Calculated properties

According to r2SCAN, H_i near the a-HfO2/a-In2O3 interface (amorphous In2O3 layer, 4.9 Å away from interface 1, bonded to 1 oxygen when the charge is +1 and to 1 indium when it is -1) (remark: one site in one model; one charge is only metastable; the same calculation in HSE06 missed its lab check) has an E(+1/-1) − E_V, with E_V of amorphous In2O3 of 3.04 eV.